When the etch step (*CH2)(*O)2SiF + HF(g) → (*O)2SiF2 + *CH3 (HF breaking the Si-C back bond; CH2 in place of one of the site's O neighbours) on α-cristobalite SiO2(101) with 4.9 single silanols per nm² (1.63 nm² cell) is calculated with RPBE//r2SCAN+rVV10 (remark: not checked against measurements), the adsorption energy before reaction (negative if bound) is -0.41 eV and the reaction energy (from the separated reactants to the product) is 0.22 eV.
When an O atom (bonded to 2 In and 2 Zn; 3.03 Å from the defect) at interstitial H (charge +1; as a hydroxyl; nearest metals Zn at 2.6 Å, Ga at 2.6 Å, Zn at 2.7 Å, In at 2.8 Å and In at 3.2 Å) in a-InGaZnO4 model prepared by cooling at 3 K/ps is calculated with r2SCAN meta-GGA (remark: such values missed their lab check; a learned potential made the glass; includes a lasting rearrangement of the glass), the quadrupole coupling C_Q of ¹⁷O is 1.77 MHz and the field-gradient asymmetry η is 0.58.
When an adlayer of atomic F on Ru(0001) (1.02 nm² cell) is calculated with r2SCAN+rVV10//rev-vdW-DF2, the mean formation energy per adsorbate (15.7 per nm², against F2(g)) is -2.89 eV and the mean formation energy per adsorbate (19.6 per nm², against F2(g)) is -2.44 eV.